DFT results

We ran DFT (r2SCAN) on TaNiB (space group Cmcm) and found that its net magnetization is 0.00 μB/atom. When rhombohedral Ag₂Zn₃O₄ (space group R3̄m, No. 166) is calculated with DFT (r2SCAN), the ΔEf is -0.96 eV/atom. When MnAu2Sn3 (space group P63/mmc) is calculated with DFT (r2SCAN) (remark: the magnetic order is undecided), the net magnetization is 0.63 μB/atom. We ran DFT (r2SCAN) on tetragonal Sr₈Mo₈O₂₃ (space group I4/mmm, No. 139) and found that its bulk modulus K is 178 GPa. When Mn3MoO6 (space group R-3) is calculated with r2SCAN+U, the density ρ is 5.03 g/cc and the energy relative to the most stable decomposition products is 63 meV/atom. When Ti2AuZnSb3 (space group C2) is calculated with r2SCAN+rVV10, the density ρ is 8.54 g/cc, the energy relative to the most stable decomposition products is 54 meV/atom, the cohesive energy Ec is 3.76 eV/atom and the density of states at the Fermi level is 0.28 per eV per atom. We ran r2SCAN+rVV10 on YBiCoS5 (space group Cmme) and found that its mean atomic volume is 22.3 Å³ per atom. We ran r2SCAN with spin-orbit coupling, self-consistent on tetragonal Co₃Ir₄Sb (space group P4/mmm, No. 123) and found that its MCA constant K from self-consistent r2SCAN calculations is 3.44 MJ/m³ and its MCA energy per magnetic atom calculated self-consistently with r²SCAN is 0.789 meV.